Task: estimate the G0W0@r2SCAN result for Bi4MgO9 (P2/c).
Answer: onset energy of fast electron-initiated impact ionization (G0W0) 6.01 eV, computed G₀W₀ bandgap E_g entering the impact ionisation rates 2.58 eV, onset of fast hole impact ionization (II) in one-shot GW 3.9 eV and hot-electron lifetime 15 eV above the conduction band edge (G0W0) 1.30 fs

Q: What does G0W0@r2SCAN give for BaSn3O4 (P-62c)?
A: The onset energy of fast electron-initiated impact ionization (G0W0) is 5.86 eV, the computed G₀W₀ bandgap E_g entering the impact ionisation rates is 3.05 eV, the onset of fast hole impact ionization (II) in one-shot GW is 5.1 eV and the hot-electron lifetime 15 eV above the conduction band edge (G0W0) is 0.67 fs.

Q: What does G0W0@r2SCAN give for InAlTe2 (I4/mcm)?
A: The onset energy of fast electron-initiated impact ionization (G0W0) is 5.34 eV, the computed G₀W₀ bandgap E_g entering the impact ionisation rates is 0.63 eV, the onset of fast hole impact ionization (II) in one-shot GW is 4.1 eV and the hot-electron lifetime 15 eV above the conduction band edge (G0W0) is 0.50 fs.

Task: estimate the G0W0@r2SCAN result for Ca3MoO6 (R-3).
Answer: onset energy of fast electron-initiated impact ionization (G0W0) 9.26 eV, computed G₀W₀ bandgap E_g entering the impact ionisation rates 4.69 eV, onset of fast hole impact ionization (II) in one-shot GW 16.1 eV and hot-electron lifetime 15 eV above the conduction band edge (G0W0) 1.25 fs

Task: estimate the G0W0@r2SCAN result for Sc3InS6 (I41/amd).
Answer: onset energy of fast electron-initiated impact ionization (G0W0) 6.7 eV, onset of fast hole impact ionization (II) in one-shot GW 5.7 eV, hot-electron lifetime 15 eV above the conduction band edge (G0W0) 0.52 fs and computed G₀W₀ bandgap E_g entering the impact ionisation rates 2.32 eV

Q: What does G0W0@r2SCAN give for BaTiF6 (Fm-3m)?
A: The onset energy of fast electron-initiated impact ionization (G0W0) is 12.91 eV, the computed G₀W₀ bandgap E_g entering the impact ionisation rates is 9.73 eV and the hot-electron lifetime 15 eV above the conduction band edge (G0W0) is 7.61 fs.

Q: What does G0W0@r2SCAN give for SbSe2 (C2/m)?
A: The onset energy of fast electron-initiated impact ionization (G0W0) is 4.87 eV, the computed G₀W₀ bandgap E_g entering the impact ionisation rates is 1.46 eV, the onset of fast hole impact ionization (II) in one-shot GW is 3.7 eV and the hot-electron lifetime 15 eV above the conduction band edge (G0W0) is 0.47 fs.

Task: estimate the G0W0@r2SCAN result for YMoB4 (Pbam).
Answer: onset energy of fast electron-initiated impact ionization (G0W0) 2.68 eV, computed G₀W₀ bandgap E_g entering the impact ionisation rates 0.39 eV, onset of fast hole impact ionization (II) in one-shot GW 2.8 eV and hot-electron lifetime 15 eV above the conduction band edge (G0W0) 0.53 fs
In the lab, it shows a band gap of 0.28 eV (resistivity vs temperature).

Q: What does G0W0@r2SCAN give for cubic distrontium silicide?
A: The onset energy of fast electron-initiated impact ionization (G0W0) is 3.03 eV, the computed G₀W₀ bandgap E_g entering the impact ionisation rates is 1.00 eV, the onset of fast hole impact ionization (II) in one-shot GW is 1.5 eV and the hot-electron lifetime 15 eV above the conduction band edge (G0W0) is 0.28 fs.

Task: estimate the G0W0@r2SCAN result for rhombohedral molybdenum disulphide.
Answer: onset energy of fast electron-initiated impact ionization (G0W0) 4.91 eV, computed G₀W₀ bandgap E_g entering the impact ionisation rates 1.15 eV, onset of fast hole impact ionization (II) in one-shot GW 4.7 eV and hot-electron lifetime 15 eV above the conduction band edge (G0W0) 0.48 fs

Task: estimate the G0W0@r2SCAN result for InAsSe (Pbam).
Answer: onset energy of fast electron-initiated impact ionization (G0W0) 5.18 eV, onset of fast hole impact ionization (II) in one-shot GW 4.1 eV, hot-electron lifetime 15 eV above the conduction band edge (G0W0) 0.52 fs and computed G₀W₀ bandgap E_g entering the impact ionisation rates 1.43 eV

Task: estimate the G0W0@r2SCAN result for zircon-type lutetium arsenate.
Answer: onset energy of fast electron-initiated impact ionization (G0W0) 12.69 eV, computed G₀W₀ bandgap E_g entering the impact ionisation rates 7.05 eV, onset of fast hole impact ionization (II) in one-shot GW 17.7 eV and hot-electron lifetime 15 eV above the conduction band edge (G0W0) 3.07 fs